Computed values

Formula, Space group, System, Theory, Remark, Result
Zn2Sn2As3Sb, "C2, No. 5", "(001) plane strained biaxially by -2.4%, remaining dimensions unchanged", r²SCAN, -, "energy relative to the unstrained cell 13.92 meV/atom; mean in-plane stress, positive in tension -3.667 GPa"
Li2Nb2Se3S, "P3m1, No. 156", +1.5% uniaxial deformation along [11-20], r²SCAN, -, "energy relative to the unstrained cell 1.834 meV/atom; uniaxial stress, positive in tension 2.192 GPa"
CdZn4Se2Te3, "R3m, No. 160", -2% uniaxial deformation along [1-100], r²SCAN, -, "energy relative to the unstrained cell 2.130 meV/atom; uniaxial stress, positive in tension -1.240 GPa"
Cu, Fm-3m, "+2% uniaxial strain along [110], other dimensions held", EAM (force field), -, "energy relative to the unstrained cell 3.155 meV/atom; uniaxial stress, positive in tension 4.198 GPa"
Na3Ag2AuF6, "C2/m, No. 12", (001) in-plane biaxial strain of +1.6%, GGA-PBEsol, -, "energy relative to the unstrained cell 1.082 meV/atom; mean in-plane stress, positive in tension 0.702 GPa"
In2Ga2Se3Te, "Cm, No. 8", (100) in-plane biaxial strain of +2%, r2SCAN+D3(BJ), -, "energy relative to the unstrained cell 6.555 meV/atom; mean in-plane stress, positive in tension 1.776 GPa"
ScZnAlO4, "R3m, No. 160", -3.6% uniaxial deformation along [0001], GGA-PBEsol, -, "energy relative to the unstrained cell 10.00 meV/atom; uniaxial stress, positive in tension -7.896 GPa"
NaAgF2, "P21/m, No. 11", -1% uniaxial deformation along [100], GGA-PBEsol, -, "energy relative to the unstrained cell 0.219 meV/atom; uniaxial stress, positive in tension -0.544 GPa"
Mg2Al2S3Te2, "P-3m1, No. 164", "(0001) plane strained biaxially by -2.4%, remaining dimensions unchanged", optB86b-vdW, -, "energy relative to the unstrained cell 10.85 meV/atom; mean in-plane stress, positive in tension -3.113 GPa"
HfPt3S8, "P-3m1, No. 164", (0001) in-plane biaxial strain of -3%, optB88-vdW, -, "energy relative to the unstrained cell 22.95 meV/atom; mean in-plane stress, positive in tension -6.188 GPa"
Al2B6N5P3, "P3m1, No. 156", "(0001) plane strained biaxially by -4.5%, remaining dimensions unchanged", r²SCAN, -, "energy relative to the unstrained cell 70.53 meV/atom; mean in-plane stress, positive in tension -28.05 GPa"
InAu2Sb, "R-3m, No. 166", +2.4% uniaxial deformation along [1-100], optB86b-vdW, doubtful, energy relative to the unstrained cell 0.626 meV/atom
Ba3OS2, P-3m1, "+2.4% uniaxial strain along [1-100], other dimensions held", r²SCAN, -, "energy relative to the unstrained cell 3.553 meV/atom; uniaxial stress, positive in tension 1.596 GPa"
MnIn, P6/mmm, -1% uniaxial strain along [11-20], SevenNet-0 (machine-learned potential), -, "energy relative to the unstrained cell 0.545 meV/atom; uniaxial stress, positive in tension -0.882 GPa"
BiSbSeTe2, "P2/m, No. 10", "+1.5% strain along the [010] axis, no transverse cell relaxation", DFT-LDA, -, "energy relative to the unstrained cell 1.730 meV/atom; uniaxial stress, positive in tension 1.240 GPa"
fcc gold, -, +2% uniaxial deformation along [110], AM05, doubtful, energy relative to the unstrained cell 1.453 meV/atom